Calculations on CaY2Se4 (space group Imma) with r2SCAN and r2SCAN+rVV10 yield a static dielectric constant of 13.5. Calculations on FePSe (space group P21/c) with r2SCAN yield a static dielectric constant of 32.4. Calculations on SmFe3(BO3)4 (space group R32) with r2SCAN+U and HSE06 yield a static dielectric constant of 18.2. Calculations on KIO4 (space group I41/a) with r2SCAN yield a static dielectric constant of 5.7. In experiments on it, the static permittivity is 5.09 (scheelite structure, polycrystal, 298 K). With r2SCAN, we obtain for Ba2PbB6O12 (space group R-3c) a static dielectric constant of 10.4. Calculations on cubic KY3F10 with r2SCAN yield a static dielectric constant of 9.4. With r2SCAN, we obtain for iridium antimonide (IrSb3) (space group Im-3) a static dielectric constant of 25.2. With r2SCAN+U, we obtain for sodium nickel oxide (Na2NiO2) (space group Cmc21) a static dielectric constant of 7.3. With r2SCAN, we obtain for MgAgAs-type ErPdSb a static dielectric constant of 18.2. With r2SCAN and r2SCAN+rVV10, we obtain for Bi2WO4(TeO3)2 (space group C2/c) a static dielectric constant of 23.9. With r2SCAN+U+rVV10 and HSE06, we obtain for cubic perovskite CsMnCl3 a static dielectric constant of 9.0. Calculations on B2SeS2 (space group I41md) with r2SCAN yield a static dielectric constant of 7.1.